## AlCl3/Ni2Al3(10-11) (Al-terminated)
detailed balance with unit sticking on r²SCAN+rVV10//rev-vdW-DF2 results
remark: the same calculation in rev-vdW-DF2 missed its lab check on binding energies
log10 of the rate constant for desorption in s⁻¹ at 200 °C: -11.2
log10 of the rate constant for desorption in s⁻¹ at 300 °C: -6.4
log10 of the rate constant for desorption in s⁻¹ at 400 °C: -3.1

## a-MgAl2O4, one triplet O2 molecule, at the top of the barrier in one periodic cell's bottleneck, closest contact 2.02 Å between O of the gas and Al of the glass, opening centred 1.05 Å from the nearest atom of the undisturbed structure
r²SCAN+rVV10 results
remark: a learned potential made the glass; bonds of the glass change; the search can miss sites where the gas takes an electron or reacts; for the intact gas, which may also react with the glass; what the saddle joins is unconfirmed; the gas is partly an ion, which semilocal DFT favours; some of the gas's spin passes to the glass; another electronic state may be lower; a lower path may be missing; the top is approximate, as no saddle converged
highest harmonic vibrational wavenumber of the guest in the rigid glass: 1070 cm-1
harmonic vibrational frequency of the guest's 2nd highest mode with the glass atoms frozen: 410 cm-1
3rd highest harmonic vibrational wavenumber of the guest in the rigid glass: 380 cm-1
4th highest harmonic frequency of the guest (host atoms fixed): 290 cm-1
5th highest harmonic frequency of the guest (host atoms fixed): 250 cm-1

## bare Al(111) substrate, ordered monolayer of the phosphonic acid C6H7O3P (R-PO(OH)2 → RPO3* + H2, R = phenyl), areal density 4.84 nm⁻², 2-molecule supercell
rev-vdW-DF2 results
remark: this kind of calculation missed its lab check; such tilts were far too large; the molecules pull a cation off the surface, and may etch it
mean tilt angle θ of the tails relative to the surface normal: 14 degrees

## 4H-SiC(000-1), with one H on each top C atom, after adsorbing 2.0 H per nm², removal of one surface atom as CH4(g), 0.98 nm² cell
HSE06//r²SCAN+rVV10 results
remark: not checked against measurements; a rebuilt layer, which a real surface needn't reach; an upper bound; on the hexagonally stacked one of this polytype's two terraces
ΔE_rem (minimum over sites found, any ligands supplied by the surface): 2.51 eV

## trigonal Nb2N (P-31m), gold-on-nitrogen substitution, lowest-energy inequivalent site, rich limits bounded by the elemental phases or spontaneous vacancy formation, competing compounds not considered
PBEsol on r²SCAN geometries results
remark: not checked against measurements
defect formation energy of dissolved Au, Nb-rich chemical potentials, bulk Au reference: 5.27 eV
defect formation energy of dissolved Au, N-rich chemical potentials, bulk Au reference: 8.48 eV

## amorphous In-Ga oxide (In:Ga = 1:2), O atom (bonded to 1 In and 2 Ga; 2.61 Å from the defect) at interstitial H (charge +1; as a hydroxyl; nearest metals Ga at 2.3 Å, In at 2.6 Å, In at 2.6 Å, Ga at 2.7 Å and Ga at 2.7 Å)
LAK on r²SCAN geometries results
remark: such values missed their lab check; a learned potential made the glass; the sign means little, as η is near 1
C_Q (e²qQ/h) of ¹⁷O: -4.83 MHz

## β-Si3N4(0001) with respective NH2 and NH surface densities of 6.0 and 6.0 nm⁻², reaction Si-N-H* + TaCl5 → Si-N-TaCl4* + HCl (next cycle's ligand exchange; following N-H* + SiCl4 → N-SiCl3* + HCl and then N-SiCl3* + NH3 → N-SiCl2(NH2)* + HCl and then N-SiCl2(NH2)* + NH3 → N-SiCl(NH2)2* + HCl and then N-SiCl(NH2)2* + NH3 → N-Si(NH2)3* + HCl; the grafted Si is bonded to one NH of the surface), simulation box cross-sectional area: 1.50 nm2
HSE06-D3(BJ)//r²SCAN+rVV10 results
remark: not checked against measurements
adsorption energy E_ads of the reactant (negative = exothermic): -1.92 eV
reaction energy with reactants and products at infinite separation: -0.80 eV
net energy change from isolated reactants to isolated products at the most favorable site examined: -0.96 eV
reaction energy from isolated reactants to adsorbed products (before desorption): -1.17 eV
energy cost of releasing the product molecule from the surface into the gas phase: 0.37 eV

## sinoite (Si2N2O), aluminum-on-silicon substitution complexed with a fluorine-on-oxygen substitution, lowest-energy structure taken separately for each charge
DD-r²SCAN results
remark: not checked against measurements
relaxation volume in charge state 0: 6.5 Å3
rate of change of formation energy with (001) in-plane biaxial tensile strain at charge 0: -76 meV/%
dE_f/dε (uniaxial stress ∥ [100], tensile ε > 0, q = 0): 1 meV/%

## diffusion of the interstitial C along the coincidence interface of tetragonal MoSi2(110) with N-terminated WC-type TaN(0001), 4:9 coincidence cell, rotation angle 0.1°, TaN strained by 2.8% and 2.5%
RPBE results
remark: the same calculation in r2SCAN missed its lab check; an idealized interface; metastable, as the host can rebuild around the defect; some host atoms leave their sites in the lowest form
energy of the defect at the boundary minus that of the same defect in bulk MoSi2: -2.90 eV

## AlN(10-10) passivated with one NH2 group on every outermost Al and one H atom on every outermost N, band of the Al-N stretch of NH2 bonded to Al (mixed with the motion of the slab's own bonds; the lower in wavenumber of 2 such; 5 modes per cell) at the reacting site before the step N-H* + HfCl4 → N-HfCl3* + HCl, computational cell 0.9 nm² in area
r²SCAN+rVV10 results
harmonic vibrational frequency (intensity-weighted average): 714 cm-1
harmonic frequency ω of the deuterated analog (D for H): 684 cm-1

## amorphous InGaO_x (In/Ga = 2/1), O atom (neighbours Ga at 1.92 Å (which has 3 O), In at 2.19 Å (6 O), In at 2.21 Å (5 O), In at 2.42 Å (6 O); 2.7 Å from the defect) at an O vacancy (charge 0; the missing O was bonded to 2 In and 2 Ga; nearest metals Ga at 1.6 Å, Ga at 1.7 Å, In at 2.6 Å, In at 2.8 Å and Ga at 3.4 Å), spectral broadening 1 eV, measured ZnO peak used as the energy calibration standard
r²SCAN with half a core hole results
remark: such values missed their lab check; a learned potential made the glass; includes a lasting rearrangement of the glass
leading-edge position of the O K-edge XAS at σ_abs = 0.25 Mb: 531.40 eV
spectral centroid E_c of the oxygen K-edge absorption in the range 528 to 548 eV: 538.49 eV
energy of the 1st of 4 peaks in the oxygen K-edge X-ray absorption spectrum: 533.7 eV
O K-edge absorption peak energy (2nd of 4 peaks): 539.5 eV
energy position of peak 3 of 4 in the O K-edge absorption spectrum: 541.9 eV
O K-edge NEXAFS peak position (4th of 4): 546.4 eV

## the gas-phase abstraction AlH(CH3)2 + O → AlH(CH2)(CH3) + OH
ωB97M-V//ωB97X-D3(BJ) results
Δ_rH(298 K): -19.3 kJ mol⁻¹
reaction Gibbs energy Δ_rG at 100 °C and 1 bar: -26.9 kJ mol⁻¹
reaction Gibbs energy Δ_rG at 200 °C and 1 bar: -29.6 kJ mol⁻¹
reaction Gibbs energy Δ_rG at 300 °C and 1 bar: -32.4 kJ mol⁻¹
reaction Gibbs energy Δ_rG at 400 °C and 1 bar: -35.3 kJ mol⁻¹

## hydroxylated monoclinic HfO2(001), with 7.6 bridging OH per nm², after adding 7.6 HF per nm², one impact of a neutral 50 eV Ar atom, incident along the normal, aimed at a point 0.1 Å from the highest Hf atom, on a line that passes 0.70 Å from F at the top and 1.99 Å from H at the top, slab at 0 K, depths below the host's highest atom, negative above it
r²SCAN molecular dynamics results
remark: the total energy wasn't well conserved; one trajectory, not a mean
kinetic energy (KE) of the bombarding particle after 0.8 fs: 50.02 eV
kinetic energy (KE) of the bombarding particle after 5 fs: 49.88 eV
kinetic energy (KE) of the bombarding particle after 9.2 fs: 48.20 eV
kinetic energy (KE) of the bombarding particle after 13.4 fs: 38.79 eV
kinetic energy (KE) of the bombarding particle after 16.1 fs: 29.03 eV
kinetic energy (KE) of the bombarding particle after 19.1 fs: 21.69 eV

## bulk CdTe (F-43m) in which 6.25% of the tellurium sites are occupied by chlorine (impurity density 9.0×10²⁰ cm⁻³), without spin-orbit coupling, r2SCAN+rVV10 cell size and shape kept as before doping, periodically spaced neutral dopants
TASK on r²SCAN geometries results
remark: not checked against measurements
doping-induced valence band edge shift (aligned at the host cores): -0.123 eV
spectral weight P_Km(k) of the valence band edge state: 90 %
Cl-projected weight of the valence-band edge: 0.6 %
CBM energy of the doped crystal relative to the pristine CBM, after alignment at the host cores: -0.278 eV
retained spectral weight at the conduction band minimum (CBM): 94 %
Cl contribution to the conduction band minimum: 2.0 %

## hexagonal Ti2AlN (P63/mmc), vacancy-assisted gold migration, replacing aluminum, with an aluminum-site vacancy as its partner
r2SCAN meta-GGA results
remark: this method missed its lab check
activation energy for diffusion with a frozen-in vacancy concentration: 0.74 eV

## shorted capacitor of polar (Pca21) Hf0.5Zr0.5O2 (001) on Ti-ended TiN(111) and under Nb-ended NbN(111), 8 cation planes thick, ordered alloy, rock-salt TiN and rock-salt NbN strained to fit the film, abrupt single-domain model, polarization counted from cubic fluorite
RPBE on r²SCAN+rVV10 geometries results
remark: not checked against measurements; an electrode reconstructed; a band edge may be pinned at the Fermi level; electrons in the film probably pin an interface's barrier
shift in the average of the top and bottom electron barriers on switching the polarization from down to up: -0.08 eV

## Pt(OH)(CF3COCHCOCF3) + e⁻ → Pt(OH) + [CF3COCHCOCF3]⁺ (rearranged) + 2 e⁻, gas phase, hfac: hexafluoroacetylacetonato
B2GP-PLYP-D3(BJ)//ωB97X-D3(BJ) results
remark: not checked against measurements
thermodynamic energy threshold E_thr at 0 K: 13.71 eV

## adsorbate-free Rh(111), band of the Rh-C stretch of CH3 bonded to Al and Rh (one mode per cell) at the reacting site before the step Cl* + AlMe2* → AlMe2Cl (earlier: AlMe2Cl monomer dissociates at its bond to Cl), computational cell 1.0 nm² in area
rev-vdW-DF2 results
remark: such values missed their lab check in r2SCAN+rVV10
harmonic normal-mode frequency: 429 cm-1

## amorphous InGaZnO_x (In/Ga/Zn molar ratio 2/1/3), Ga atom (bonded to 4 O; 3.38 Å from the defect) at an O vacancy with one H 2.2 Å away (charge -1; as H on metal; the missing O was bonded to 1 Ga and 2 Zn; the metals nearest to the vacant site are In at 1.6 Å, In at 1.8 Å, Ga at 2.5 Å, Zn at 2.6 Å and Zn at 3.2 Å)
r2SCAN meta-GGA results
remark: such values missed their lab check; a learned potential made the glass; the structure isn't a minimum in HSE06; metals trap two of the electrons, and in HSE06 such forms are almost never as stable as charge +1; includes a lasting rearrangement of the glass
nuclear quadrupole coupling constant C_Q of ⁷¹Ga: 7.4 MHz
EFG asymmetry parameter η: 0.48

## intermediate of the gas-phase addition MoO2(acac)2 + NH3 → Mo(NH2O)(acac)2(OH), singlet, whose only reacting bonds are the old H-N and the new N-O; acac: acetylacetonate
ωB97M-V//ωB97X-D3(BJ) results
remark: not checked against measurements
enthalpy change from the free reactants at 298 K: 202.0 kJ mol⁻¹

## GaN (wurtzite), Be content 12.5% and Si content 12.5% of cation sites, zero stress, one Ga36Be6Si6N48 SQS supercell, coherent switching path through the planar layered-hexagonal structure
HSE06 on r²SCAN+rVV10 geometries results
remark: not checked against measurements
polarization reversal barrier: 465.8 meV per formula unit

## amorphous In-Ga-Zn oxide (In:Ga:Zn = 3:1:1), In atom (bonded to 5 O; to 6 O without the defect; 2.87 Å from the defect) at interstitial H (charge -1; as a hydroxyl; nearest metals Zn at 2.4 Å, Zn at 2.7 Å, In at 2.7 Å, In at 2.9 Å and In at 2.9 Å)
r2SCAN meta-GGA results
remark: not checked against measurements; a learned potential made the glass; metals trap two of the electrons, and in HSE06 such forms are almost never as stable as charge +1; includes a lasting rearrangement of the glass; without the cell's charged background, about 0.2 eV higher per unit of positive charge; with the core hole its sign may differ
initial-state In 1s binding energy relative to the average for indium in the defect-free film: 0.47 eV
initial-state indium 1s core-electron binding energy minus that of the same atom without the defect: 0.30 eV

## surface reaction Al(C2H5)2* + ZrBr4* → Al(C2H5)2Br* + ZrBr3* on an Al-terminated (110) slab of D0_23 ZrAl3
harmonic transition-state theory on RPBE//rev-vdW-DF2 results
remark: a reactant or product has no intact minimum
base-10 logarithm of the per-site reverse rate constant in s⁻¹ at 300 °C and unit coverages: 10.9

## monoclinic ZrO2 (P21/c), copper-on-zirconium substitution, net spin moment: 1 μB for charge -2, 0 μB for charge -3
DD-r²SCAN results
remark: such values missed their lab check
Franck–Condon relaxation energy in charge state -2 after a vertical transition from charge state -3: 1.12 eV
dimensionless Huang–Rhys coupling constant S for the defect relaxing in charge state -2 from its charge -3 geometry: 24
accepting-mode phonon energy ħΩ for charge state -2, along the -2/-3 configuration coordinate: 40 meV
Franck–Condon relaxation energy in charge state -3 after a vertical transition from charge state -2: 1.09 eV
dimensionless Huang–Rhys coupling constant S for the defect relaxing in charge state -3 from its charge -2 geometry: 26
accepting-mode phonon energy ħΩ for charge state -3, along the -2/-3 configuration coordinate: 35 meV

## near-interface V_In in a pseudomorphic In0.5Ga0.5As/InP(001) heterostructure, 5.1 Å deep in In0.5Ga0.5As, measured from interface 1, 4-fold coordinated by As
HISS results
remark: one site in one model; the same calculation in HSE06 missed its lab check
energy of the -2/-3 transition level relative to the valence-band edge of In0.5Ga0.5As: 0.80 eV

## amorphous In-Ga oxide (In:Ga = 1:1), O atom (bonded to 3 Ga; 2.60 Å from the defect) at interstitial H (charge -1; as a hydroxyl; nearest metals Ga at 2.3 Å, In at 2.6 Å, In at 2.7 Å, Ga at 2.7 Å and Ga at 2.7 Å)
r2SCAN meta-GGA results
remark: such values missed their lab check; a learned potential made the glass; metals trap two of the electrons, and in HSE06 such forms are almost never as stable as charge +1; includes a lasting rearrangement of the glass
C_Q (e²qQ/h) of ¹⁷O: 3.86 MHz
EFG asymmetry parameter η: 0.57

## vapor-phase elimination of atomic H from C2F5CH2OH to give CF3CF2CH2O, parent molecule: 2,2,3,3,3-pentafluoro-1-propanol
CCSD(T)//ωB97X-D3(BJ) results
remark: not checked against measurements
BDE(0 K): 4.56 eV

## gaseous PbS2, name: lead disulfide
binary-encounter-Bethe (BEB) theory on G0W0 levels//ωB97X-D3(BJ) results
remark: not checked against measurements; too low, as an outer core shell is left out
electron-impact ionization rate constant (Maxwellian EEDF, T_e = 2 eV): 7e-16 m³/s
electron-impact ionization rate constant (Maxwellian EEDF, T_e = 3 eV): 4.9e-15 m³/s
electron-impact ionization rate constant (Maxwellian EEDF, T_e = 5 eV): 2.7e-14 m³/s
electron-impact ionization rate constant (Maxwellian EEDF, T_e = 10 eV): 1.1e-13 m³/s

## cubic ordered In0.25Al0.75As (P-43m), iridium-on-aluminum substitution, chemically ordered alloy
DD-RSH-CAM results
remark: spin-orbit coupling matters here, and is left out; less sure for a partly filled d or f shell; a charge may not be stable
E(2+/+) - E_VBM: 0.16 eV
E_CBM - E(2+/+): 2.10 eV

## α-cristobalite SiO2(101) with a single-silanol density of 4.9 nm⁻², band of the O-H stretch of hydrogen-bonded OH bonded to Si (one mode per cell) at the reacting site after the step O-SiMe3* + InMe3 → O-InMe2* + SiMe4 (earlier: SiMe3(NMe2) binds at O-H and loses NMe2 as HNMe2), computational cell 1.6 nm² in area
DFT (PBEsol) results
remark: not checked against measurements; another conformer than in r2SCAN+rVV10; the product may have lower forms; rough, from few k-points
per-cell infrared absorption intensity summed over x and y in the surface plane: 1500 km/mol

## tetragonal TiO2 (I41/amd), cleavage fracture on (001) planes, O-terminated on both sides, anatase, cleavage through a 1.58 Å gap between atomic planes
r2SCAN meta-GGA results
tensile stress across the cleavage plane when rigidly opened by 0.15 Å: 18.8 GPa
tensile stress across the cleavage plane when rigidly opened by 0.3 Å: 24.6 GPa
tensile stress across the cleavage plane when rigidly opened by 0.36 Å: 25.0 GPa
tensile stress across the cleavage plane when rigidly opened by 0.45 Å: 24.3 GPa
tensile stress across the cleavage plane when rigidly opened by 0.6 Å: 21.6 GPa
tensile stress across the cleavage plane when rigidly opened by 0.8 Å: 16.8 GPa

## the aqueous cleavage of the Si-C bond of SiH-CH2 at a corner of the cage Si4(CH2)6, whose other corners bear H (a cluster model of SiC) by OH⁻, 3 further explicit waters, etchant at 1 mol/L, direct path with no adduct
PBE0-D3(BJ)/SMD//B3LYP-D4 results
remark: this method missed its lab check
Gibbs free energy of activation ΔG‡ at 25 °C for the greatest climb from the reactants or any previously reached minimum: 140.2 kJ mol⁻¹
log10 of the pseudo-first-order Eyring rate constant per bond in s⁻¹ at 25 °C and 1 mol/L etchant: -11.8